Simulation summary

crystal; system; theory; spin moment inside the atomic spheres of the hydrogen at 1.73 fs [μB]; spin moment inside the atomic spheres of the hydrogen at 4 fs [μB]; spin moment inside the atomic spheres of the hydrogen at 8.28 fs [μB]; spin moment inside the atomic spheres of the hydrogen at 15.24 fs [μB]; spin moment inside the atomic spheres of the hydrogen at 22.51 fs [μB]; spin moment inside the atomic spheres of the hydrogen at 29.81 fs [μB]
β-Si3N4(10-10) with 4.5 NH2 and 4.5 NH per nm²; recoil ejection of H from the surface, kick along the outward normal to the H atom, which has 1 H-N bond to the surface and is outermost, 1.32 nm² cell at 0 K, one trajectory after a recoil of 5.526 eV; r2SCAN molecular dynamics; 0.00; 0.00; 0.31; 0.37; 0.38; 0.38